| Formula | Space group | Case | Theory | Remark | Result |
|---|---|---|---|---|---|
| orthorhombic In3Cu3Ag4 | Amm2, no. 38 | at 10 GPa | PET-OMat-S (machine-learned potential) | - | cell volume per atom 16.2 Å3/atom |
| monoclinic Co3PtGeSi3 | Pm, no. 6 | +2.4% (001) biaxial strain | DFT (PBEsol) | doubtful: it includes the strain energy of another functional's geometry | strain energy Es 23.25 meV/atom |
| trigonal ordered In0.5Ga0.25Al0.25As | P3m1, no. 156 | - | PET-MAD-S 1.6 (machine-learned potential) | - | cell volume per atom 25.6 Å3/atom |
| TaWNi6 | P-6m2 | -2.4% biaxial strain in the (0001) plane | DFT (r2SCAN) | - | electronic density of states near the Fermi level (within about 0.2 eV) 0.428 states/eV per atom; average in-plane normal stress (+ tensile, − compressive) -14.26 GPa |
| PdCuIn4 | I422 | - | MACE-MPA-0 (machine-learned potential) | - | G_Hill 21.19 GPa; Hill Young's modulus EH 57.53 GPa; elastic stiffness coefficient c11 101.5 GPa; elastic stiffness coefficient c12 58.37 GPa; elastic stiffness coefficient c13 49.07 GPa; elastic stiffness coefficient c33 92.42 GPa |
| MgCdGa4O8 | F-43m | - | WC | doubtful | harmonic average of the effective mass of holes over crystal directions 3.468 m_0 |
| tetragonal ordered LaGa0.5Al0.5O3 | P4/mmm, no. 123 | - | DFT (PBE) | - | calculated smallest valence-to-conduction band gap at the same k-point 3.604 eV |
| orthorhombic Pt3Ru5 | Pmm2, no. 25 | under uniaxial strain of +1% in the [100] direction | DFT (PBE) | - | cell volume per atom 14.5 Å3/atom |
| orthorhombic VTi3Si2Ge2 | Pmmm, no. 47 | - | DFT (r2SCAN) | - | unit-cell parameter a 3.583 Å; length of lattice vector b 4.441 Å; cell length c 7.460 Å; density 5.539 g/cm3; mean nearest-neighbor separation 2.576 Å |
| InGa3N4 | P3m1 | - | GFN1-xTB (tight binding) | - | cell volume per atom 13.9 Å3/atom |
| orthorhombic ordered AlP0.5As0.25Sb0.25 | Pmm2, no. 25 | under uniaxial strain of +1.5% in the [001] direction | DFT (PBEsol) | - | strain energy Es 1.134 meV/atom; tension-positive uniaxial stress 1.090 GPa |
| hexagonal Na6CO | P-6m2, no. 187 | - | DFT (PBEsol) | - | cell volume per atom 17.8 Å3/atom |
| rock-salt LaAs | Fm-3m | -3% biaxial strain in the (001) plane, other dimensions held | DFT (PBEsol) | without LO-TO splitting | highest Γ-point phonon frequency 163 cm⁻¹ |
| monoclinic ZnGeN2 | P21/c, no. 14 | +1.5% equibiaxial strain in (001), other strain components zero | DFT (PBEsol) | - | strain energy Es 5.274 meV/atom; average in-plane normal stress (+ tensile, − compressive) 5.134 GPa |
| PbBeS2 | P3m1 | - | DFT (PBEsol) | - | electron effective mass 0.47 m_0 |
| rhombohedral BiSb3Se6 | R3m, no. 160 | - | LAK | doubtful: the gap is so narrow that the bands may be inverted | electron effective mass 0.12 m_0 |
| tetragonal ordered Ga0.5Al0.5As | P-4m2, no. 115 | - | DFT (r2SCAN) | - | cell volume per atom 22.8 Å3/atom |
| trigonal Ga2InAs3 | P3m1, no. 156 | - | PBE0 | - | calculated smallest valence-to-conduction band gap at the same k-point 1.313 eV |
| NaGe3P3 | Pmc21 | -3% biaxial strain in the (001) plane | DFT (PBE) | - | harmonic average of the effective mass of holes over crystal directions 0.796 m_0; strain energy Es 10.19 meV/atom; average in-plane normal stress (+ tensile, − compressive) -2.376 GPa |
| hexagonal ZrN | P63/mmc, no. 194 | +2.25% (10-10) biaxial strain | DFT (r2SCAN) | - | minimum optical phonon frequency ω_min at the Γ point (imaginary modes negative) 155.8 cm⁻¹ |
| hexagonal InBNP | P-6m2, no. 187 | - | r2SCAN+D3(BJ) | - | E_form 0.30 eV/atom |
| rhombohedral MoTi4N5 | R-3m, no. 166 | -1% (0001) biaxial strain | PET-OMat-S (machine-learned potential) | - | cell volume per atom 9.6 Å3/atom |
| rhombohedral Sc2SeTe2 | R-3m, no. 166 | - | DFT-LDA | - | elastic stiffness coefficient c33 65.77 GPa; elastic stiffness coefficient c44 22.42 GPa; Poisson's ratio from the Hill-averaged bulk and shear moduli 0.222 |
| Cd5Se2Te3 | I-4m2 | - | DFT (PBE) | - | cell volume per atom 33.7 Å3/atom |